Calculated properties

Cu2GeO2 in C2/c by DFT (PBEsol) => elastic Debye temperature 313.6 K
LaScTa2O8 in C2 by DFT (PBEsol) => elastic Debye temperature 293.2 K
strontium magnesium phosphide (SrMg5P4) in No. 164 by DFT (r2SCAN) => elastic Debye temperature 438.7 K
AuZn2AlTe4 in I-42m by HISS => elastic Debye temperature 218.7 K
iron gallium selenide (FeGa2Se4) in No. 121 by PET-OMat-S (machine-learned potential) => elastic Debye temperature 232.4 K
KNa2TlCl4 in P2/m by HSE03 => elastic Debye temperature 196.9 K
Cs2SnCl2I2 in No. 139 by DFT (LDA) => elastic Debye temperature 120.9 K
Al3BN2P2 in No. 156 by hybrid DFT (HSE06) => elastic Debye temperature 779.6 K
intermetallic CrCo2 in No. 71 by MACE-MPA-0 (machine-learned potential) => elastic Debye temperature 565.0 K
Sc3PS2 in No. 71 by DFT (r2SCAN) => elastic Debye temperature 548.0 K
strontium calcium lithium phosphide (SrCaLi2P2) in No. 164 by DFT (PBEsol) => elastic Debye temperature 458.6 K
barium bismuth niobium oxide (Ba2BiNbO6) in No. 12 by DFT (PBEsol) => elastic Debye temperature 330.6 K
zirconium palladium arsenide (Zr3Pd4As4) in No. 121 by DFT (PBEsol) => elastic Debye temperature 278.4 K
cesium beryllium arsenide (CsBe4As3) in No. 123 by DFT (r2SCAN) => elastic Debye temperature 362.0 K
ordered Hf0.5Zr0.5O2 in No. 31 by DFT (r2SCAN) => elastic Debye temperature 518.8 K
In2Ga2N3As in No. 8 by PET-OMat-S (machine-learned potential) => elastic Debye temperature 350.4 K
magnesium mercury sulfide (MgHg2S3) in No. 36 by DFT (PBEsol) => elastic Debye temperature 191.0 K
intermetallic VFeCoIn in No. 216 by DFT (r2SCAN) (remark: not the ground state; doubtful) => elastic Debye temperature 307.4 K
La2W4PbSiGe2C2 in No. 107 by hybrid DFT (HSE06) => elastic Debye temperature 385.8 K
BaSrHf3S8 in Cm by MACE-MPA-0 (machine-learned potential) => elastic Debye temperature 209.8 K
intermetallic MgY2Ag in No. 225 by DFT (PBEsol) => elastic Debye temperature 245.8 K
copper mercury oxide (Cu2HgO4) in No. 141 by DFT (PBEsol) => elastic Debye temperature 210.7 K
Sc2SbTe in No. 123 by PET-OMat-S (machine-learned potential) => elastic Debye temperature 270.2 K
Pb2CdS2Se in No. 164 by DFT (PBEsol) => elastic Debye temperature 207.8 K
Ti2GaB3 in Imm2 by PET-OMat-S (machine-learned potential) => elastic Debye temperature 616.2 K
intermetallic Hf2WPd in No. 123 by DFT (PBEsol) => elastic Debye temperature 265.1 K
SrMg2Pd in R3m by DFT (PBEsol) => elastic Debye temperature 215.0 K
strontium aluminum iron oxide (Sr6AlFeO2) in No. 225 by SevenNet-l3i5 (machine-learned potential) => elastic Debye temperature 244.3 K
potassium rubidium scandium chloride (KRb2ScCl6) in No. 148 by PET-OMat-S (machine-learned potential) => elastic Debye temperature 115.9 K
Ca2CdSeO6 in No. 148 by hybrid DFT (HSE06) => elastic Debye temperature 441.9 K
RaSrSTe in R3m by DFT (PBEsol) => elastic Debye temperature 199.2 K
MgBeGe2P4 in I-4 by DFT (PBEsol) => elastic Debye temperature 447.9 K